{"compound": "MnFeF5", "space_group": "P4/n", "method": "r2SCAN+U", "density [g/cm³]": 3.59}